Calculated properties

LDA run on YAg5 in F-43m, neutral Ag on the Y site, 24-atom host supercell finished: DOS near EF (about ±0.4 eV) = 0.441 states/eV per atom
MS1 run on SrTa3O6 in R3m, Ba atom occupying a Sr lattice site, 1 in every 5 substituted finished: DOS near EF (about ±0.4 eV) = 0.376 states/eV per atom
PBEsol run on TiV2Se6, 2D form finished: DOS near EF (about ±0.4 eV) = 0.521 states/eV per atom, spin polarization P close to the Fermi level = 10.06 %, maximum local spin moment = 0.766 μB
HISS run on TiMo2Mn in F-43m finished: DOS near EF (about ±0.4 eV) = 0.700 states/eV per atom